Simulation summary

| compound | space group | case | method | smallest-magnitude principal value of the ¹⁴N hyperfine tensor [MHz] | ¹⁴N principal hyperfine coupling constant (middle by magnitude) [MHz] | ¹⁴N hyperfine A-tensor eigenvalue with the largest absolute value [MHz] | core-polarization contribution to the ¹⁴N isotropic hyperfine coupling constant [MHz] |
|---|---|---|---|---|---|---|---|
| wurtzite AlN | P63mc | Ga on Al's site next to Zn on Al's site, charge +1, spin 1, about Cs symmetry, nucleus: N with 3 Al at 1.91 Å and 1 Zn at 2.15 Å, with the most spin | HSE06 | -5.12 | -6.47 | 34.1 | -13.9 |